Simulation summary

(010) orthorhombic ordered Si0.5Ge0.5 surface [Imm2, orthorhombic], 11.9 Å film, hydrogen-capped | PBEsol | calculated electronic band gap: 0.9 eV; vs expt.: Si0.5Ge0.5 (alloy, amorphous): optical gap = 1.43 eV (film, hydrogenated a-Si,Ge:H, about 50 at.% Ge, magnetron sputtered, Tauc plot)